First-principles data

[DFT (r2SCAN)] La8CoRh2Pt intermetallic (P2/m): avg. Bader vol. (La) = 30.4 Å3, avg. Bader vol. (Co) = 29.5 Å3, avg. Bader vol. (Rh) = 36.4 Å3, avg. Bader vol. (Pt) = 40.6 Å3
[DFT (r2SCAN)] wurtzite-stannite Cu2CdGeSe4: avg. Bader vol. (Cu) = 15.4 Å3, avg. Bader vol. (Cd) = 21.5 Å3, avg. Bader vol. (Ge) = 16.5 Å3, avg. Bader vol. (Se) = 29.0 Å3
[DFT (r2SCAN)] Ti2Ta3W intermetallic (P-1): avg. Bader vol. (Ti) = 11.2 Å3, avg. Bader vol. (Ta) = 19.7 Å3, avg. Bader vol. (W) = 22.4 Å3
[DFT (r2SCAN)] BaFe2S3 (Pm): avg. Bader vol. (Ba) = 27.7 Å3, avg. Bader vol. (Fe) = 11.6 Å3, avg. Bader vol. (S) = 27.9 Å3
[r²SCAN+U] TiVO4 (P2/c): avg. Bader vol. (Ti) = 6.9 Å3, avg. Bader vol. (V) = 6.8 Å3, avg. Bader vol. (O) = 11.6 Å3
[DFT (r2SCAN)] Pd4Ga intermetallic (Fdd2): avg. Bader vol. (Pd) = 15.7 Å3, avg. Bader vol. (Ga) = 11.9 Å3
[DFT (r2SCAN)] Y6Si2SeS3 (C2/m): avg. Bader vol. (Y) = 15.7 Å3, avg. Bader vol. (Si) = 32.9 Å3, avg. Bader vol. (Se) = 31.1 Å3, avg. Bader vol. (S) = 28.7 Å3
[DFT (r2SCAN)] YScMg14 intermetallic (P4/mmm): avg. Bader vol. (Y) = 23.9 Å3, avg. Bader vol. (Sc) = 19.3 Å3, avg. Bader vol. (Mg) = 23.4 Å3
[DFT (r2SCAN)] molybdenum nickel silicide MoNiSi (P21/m): avg. Bader vol. (Mo) = 14.3 Å3, avg. Bader vol. (Ni) = 11.4 Å3, avg. Bader vol. (Si) = 12.0 Å3
[DFT (r2SCAN)] NiIr3 (P-6m2): avg. Bader vol. (Ni) = 10.3 Å3, avg. Bader vol. (Ir) = 14.6 Å3
[r²SCAN+U+rVV10] NH4FeCl3 (P1): avg. Bader vol. (N) = 15.7 Å3, avg. Bader vol. (H) = 3.0 Å3, avg. Bader vol. (Fe) = 10.5 Å3, avg. Bader vol. (Cl) = 29.2 Å3
[DFT (r2SCAN)] Fe2NiPd6 intermetallic (Fmmm): avg. Bader vol. (Fe) = 10.2 Å3, avg. Bader vol. (Ni) = 11.0 Å3, avg. Bader vol. (Pd) = 15.7 Å3
[DFT (r2SCAN)] calcium zirconium manganese silicide CaZrMn4Si4 (P4/mmm): avg. Bader vol. (Ca) = 12.3 Å3, avg. Bader vol. (Zr) = 14.5 Å3, avg. Bader vol. (Mn) = 12.9 Å3, avg. Bader vol. (Si) = 18.6 Å3
[DFT (r2SCAN)] Ba2CaH6 (P-3m1): avg. Bader vol. (Ba) = 26.9 Å3, avg. Bader vol. (Ca) = 14.0 Å3, avg. Bader vol. (H) = 12.9 Å3
[DFT (r2SCAN)] zinc indium oxide Zn3In2O6 (P1): avg. Bader vol. (Zn) = 10.5 Å3, avg. Bader vol. (In) = 12.7 Å3, avg. Bader vol. (O) = 13.6 Å3
[DFT (r2SCAN)] ordered Zr1.5Ti0.5Sn (Ibam): avg. Bader vol. (Zr) = 18.3 Å3, avg. Bader vol. (Ti) = 15.0 Å3, avg. Bader vol. (Sn) = 31.4 Å3
[DFT (r2SCAN)] Al2CO (P-4m2): avg. Bader vol. (Al) = 4.2 Å3, avg. Bader vol. (C) = 21.2 Å3, avg. Bader vol. (O) = 14.8 Å3
[DFT (r2SCAN)] MgAu2(SO4)4 (Fdd2): avg. Bader vol. (Mg) = 4.8 Å3, avg. Bader vol. (Au) = 19.1 Å3, avg. Bader vol. (S) = 3.6 Å3, avg. Bader vol. (O) = 15.3 Å3
[DFT (r2SCAN)] strontium copper phosphide SrCu5P3 (Cmcm): avg. Bader vol. (Sr) = 17.9 Å3, avg. Bader vol. (Cu) = 12.1 Å3, avg. Bader vol. (P) = 19.1 Å3
[DFT (r2SCAN)] sodium lithium cobalt hydride NaLi2CoH6 (P-3m1): avg. Bader vol. (Na) = 11.1 Å3, avg. Bader vol. (Li) = 3.8 Å3, avg. Bader vol. (Co) = 12.1 Å3, avg. Bader vol. (H) = 10.8 Å3
[r²SCAN+U] sodium nickel fluoride Na4NiF6 (R-3c): avg. Bader vol. (Na) = 8.3 Å3, avg. Bader vol. (Ni) = 8.3 Å3, avg. Bader vol. (F) = 15.2 Å3
[DFT (r2SCAN)] Zr5CuIn4 intermetallic (P4/mmm): avg. Bader vol. (Zr) = 17.9 Å3, avg. Bader vol. (Cu) = 19.0 Å3, avg. Bader vol. (In) = 25.3 Å3
[DFT (r2SCAN)] strontium platinum germanide Sr3Pt4Ge2 (C2/m): avg. Bader vol. (Sr) = 19.0 Å3, avg. Bader vol. (Pt) = 28.7 Å3, avg. Bader vol. (Ge) = 19.0 Å3
[r²SCAN+U] ZnCr2PaO8 (F222): avg. Bader vol. (Zn) = 9.3 Å3, avg. Bader vol. (Cr) = 8.0 Å3, avg. Bader vol. (Pa) = 14.6 Å3, avg. Bader vol. (O) = 13.7 Å3